DFT results

Compound & Space group & Case & measured & Method & Result \\
\hline
OsSbTe & P21/c & - & density = 10.96 g/cm³ (arsenopyrite type, 298 K, X-ray density) & r2SCAN & density 10.82 g/cm³; energy above competing phases -2 meV/atom; cohesive energy 4.44 eV/atom \\
NeRh34S30 & Pm-3m & nonmagnetic calculation & - & r2SCAN & density 7.48 g/cm³; cohesive energy 4.72 eV/atom; states at Fermi level 0.394 per eV per atom \\
MoPt2-type VPt2 & - & - & - & r2SCAN & density 16.78 g/cm³; energy above competing phases -40 meV/atom; cohesive energy 5.96 eV/atom; states at Fermi level 0.55 per eV per atom \\
KBa2Bi3O9 & P-3m1 & - & - & r2SCAN & density 7.51 g/cm³; energy above competing phases -2 meV/atom; cohesive energy 4.26 eV/atom; states at Fermi level 0.09 per eV per atom \\
cubic perovskite KPaO3 & - & - & - & r2SCAN & density 6.39 g/cm³; energy above competing phases -63 meV/atom; cohesive energy 6.52 eV/atom \\
ScTi7Al24 & P4/mmm & - & - & r2SCAN & density 3.36 g/cm³; energy above competing phases 26 meV/atom; cohesive energy 4.26 eV/atom; states at Fermi level 0.42 per eV per atom \\
Sc2RuZn3 & R-3m & - & - & r2SCAN & density 6.63 g/cm³; energy above competing phases 6 meV/atom; cohesive energy 3.59 eV/atom; states at Fermi level 0.56 per eV per atom \\
rhombohedral Al4C3 & R-3m & - & density = 2.95 g/cm³ (hexagonal, 298 K) & r2SCAN & density 2.98 g/cm³; energy above competing phases -220 meV/atom; cohesive energy 5.54 eV/atom \\
Sr4TmO(BO3)3 & Cm & - & - & r2SCAN+rVV10 & density 4.80 g/cm³; energy above competing phases 36 meV/atom \\
La2InN & P63/mmc & - & - & r2SCAN & density 6.55 g/cm³; energy above competing phases 165 meV/atom; cohesive energy 4.71 eV/atom; states at Fermi level 0.59 per eV per atom \\
Ag2CdSiTe2Se2 & C2 & - & - & r2SCAN & density 5.61 g/cm³; energy above competing phases 55 meV/atom; cohesive energy 2.96 eV/atom \\
yttrium(II) oxide & Fm-3m & - & - & r2SCAN & density 6.32 g/cm³; cohesive energy 6.47 eV/atom; states at Fermi level 0.391 per eV per atom \\
Mn2Al13 & P-1 & - & - & r2SCAN & density 3.28 g/cm³; energy above competing phases 61 meV/atom; cohesive energy 3.61 eV/atom; states at Fermi level 0.37 per eV per atom \\
Ta3Se4 & P63/m & - & - & r2SCAN+rVV10 & density 9.53 g/cm³; energy above competing phases -2 meV/atom; cohesive energy 5.96 eV/atom; states at Fermi level 0.41 per eV per atom \\
Fe2Ga2Se5 & P-3m1 & - & - & r2SCAN+rVV10 & density 5.42 g/cm³; cohesive energy 3.75 eV/atom \\
InAlP2 & P-4m2 & - & - & r2SCAN & density 3.68 g/cm³; energy above competing phases 14 meV/atom; cohesive energy 3.74 eV/atom \\
PuCo2B2 & I4/mmm & - & - & r2SCAN & density 10.60 g/cm³; energy above competing phases -24 meV/atom; cohesive energy 5.42 eV/atom; states at Fermi level 0.74 per eV per atom \\
Zr9C2N4 & P-3c1 & - & - & r2SCAN & density 6.75 g/cm³; energy above competing phases 103 meV/atom; cohesive energy 7.00 eV/atom; states at Fermi level 0.72 per eV per atom \\
Li3RuO4 & P2/c & - & - & r2SCAN & density 4.35 g/cm³; energy above competing phases -23 meV/atom; cohesive energy 4.61 eV/atom \\
ordered Mg0.5Hg0.5Se & Pmn21 & - & - & r2SCAN & density 5.71 g/cm³; energy above competing phases 16 meV/atom; cohesive energy 2.66 eV/atom \\
HgZn3S4 & Pmn21 & - & - & r2SCAN+rVV10 & density 5.26 g/cm³; energy above competing phases 18 meV/atom; cohesive energy 3.04 eV/atom \\
GaMo3Te3 & P63/m & - & - & r2SCAN+rVV10 & density 7.30 g/cm³; cohesive energy 4.29 eV/atom \\
MgNiSi2O6 & C2/c & - & - & r2SCAN+U & density 3.89 g/cm³; energy above competing phases 14 meV/atom \\
ordered Bi2Te1.5S1.5 & R-3m & - & - & r2SCAN+rVV10 & density 7.20 g/cm³; energy above competing phases 15 meV/atom; cohesive energy 3.05 eV/atom \\